Computed values

When AlB2-type ZrB2 (-0.5% biaxial strain parallel to (10-10)) is calculated with HSE06, the softest optical mode frequency at q = 0 (negative if unstable) is 473.0 1/cm.